crystal; symmetry; case; method; remark; result
Co3NiSi8; R-3m; -; PET-OMAD-S (machine-learned potential); -; mean atomic volume 12.6 Å3/atom
Ag3Li3PAs; P3m1, #156; -; r2SCAN+rVV10; doubtful: it includes the strain energy of another functional's geometry; formation energy from the elements -0.35 eV/atom
Al2GaN3; Cm, #8; +1% (001) biaxial strain; GGA-PBE; -; electron effective mass m* 0.25 mₑ
Ba3B2As4; P212121, #19; +2% (010) biaxial strain; r²SCAN; doubtful; electron effective mass m* 1.19 mₑ
Ge2Sn9C; P3m1; -; GGA-PBE; -; density of electronic states g(E) within roughly 0.4 eV on either side of the Fermi level 0.271 states/eV per atom
Ti4C3N; Pm-3m, #221; under biaxial strain of +1.6% in the (001) plane, other dimensions fixed; GGA-PBE; -; theoretical energy band gap 0.00 eV
ordered Ge0.25Si0.75; R3m, #160; +1.5% (0001) biaxial strain; GGA-PBEsol; -; "energy difference ΔE with respect to the unstrained lattice 5.756 meV per atom; mean in-plane stress (negative in compression) 2.849 GPa"
ordered Ga0.4Al0.6Sb; Imm2, #44; -; GGA-PBEsol; -; directionally averaged hole effective mass (harmonic mean) 0.115 mₑ
HfZrTi2O8; P-4m2; -; MACE-MPA-0 (machine-learned potential); -; mean atomic volume 10.9 Å3/atom
LaH2F; P6/mmm, #191; -3% uniaxial strain parallel to [11-20]; PW91; -; "energy difference ΔE with respect to the unstrained lattice 5.271 meV per atom; uniaxial stress (+ tensile, − compressive) -3.025 GPa"
Al16Pt7Cr2Sm2; Immm, #71; -; GGA-PBE; -; "lattice parameter a 4.107 Å; unit-cell edge length b 12.18 Å; c lattice constant 18.45 Å"
Sr2ZnN2; I4/mmm; -; optB88-vdW; without LO-TO splitting; maximum zone-center phonon frequency (no LO-TO splitting) 639 cm^-1